Calculated properties

With HSE06, we obtain for the (110) surface of Hf3ZrCo2 (Pmc2_1, orthorhombic) (7.6-Å-thick slab) a calculated band gap of 0.00 eV. Calculations on the (10-11) surface of La4ZnAl2 (R-3m, rhombohedral) (13.4-Å-thick slab) with HSE06 yield a calculated band gap of 0.00 eV. Calculations on rutile (titanium dioxide) with GW (G0W0@PBEsol) yield a calculated band gap of 3.41 eV. As measured, TiO2 (P42/mnm) has a band gap of 3.0 eV (rutile). Calculations on the (0001) surface of TaAlSi (P3_212, trigonal) (11.2-Å-thick slab) with PBEsol yield a calculated band gap of 0.00 eV. Calculations on the (110) surface of MgScPtAu (F-43m, cubic) (4.6-Å-thick slab) with HSE06 yield a calculated band gap of 0.00 eV. Calculations on the (010) surface of Li2TlCl3 (Immm, orthorhombic) (5.1-Å-thick slab) with vdW-DF-C09 yield a calculated band gap of 4.44 eV. With HSEsol, we obtain for the (001) surface of K5AuI4 (I4/mmm, tetragonal) (17.3-Å-thick slab) a calculated band gap of 3.42 eV. Calculations on the (010) surface of Ca4PBr5 (C2/m, monoclinic) (6.2-Å-thick slab) with HSE06 yield a calculated band gap of 1.87 eV. Calculations on KNa3OBr2 (Immm) with HSE06@PBE yield a calculated band gap of 2.91 eV. Calculations on the (110) surface of ScPtPdIn (F-43m, cubic) (9.2-Å-thick slab) with HISS+SOC yield a calculated band gap of 0.00 eV. With HISS, we obtain for Mn3Ge (P63/mmc) a calculated band gap of 0.00 eV. In experiments on Mn3Ge (phase not stated), the band gap is 0 eV (a metal, no gap). With HISS+SOC, we obtain for Cd4ZnS4Se (Imm2, orthorhombic) a calculated band gap of 2.34 eV.